Task: estimate the r2SCAN+rVV10 on rescaled r2SCAN geometries result for one H atom captured by the Ti monovacancy in TiTaN2 [I4_1/amd] (H next to 1 N, host N displaced off the lattice sites) (remark: not checked against measurements; the real crystal is probably full of vacancies, unlike this ideal one).
Answer: ZPE-uncorrected E_bind(H_i–vacancy) with attraction taken as positive 1.15 eV and energy released when the vacancy captures an interstitial H atom (positive if exothermic, with r²SCAN zero-point correction) 1.09 eV

Q: What does PBEsol on rescaled r2SCAN geometries give for one H atom captured by the Si monovacancy in TaSi2 (tantalum disilicide) [P6_222] (H next to 2 Ta and 2 Si) (remark: not checked against measurements)?
A: The ZPE-uncorrected E_bind(H_i–vacancy) with attraction taken as positive is 0.97 eV and the energy released when the vacancy captures an interstitial H atom (positive if exothermic, with r²SCAN zero-point correction) is 1.01 eV.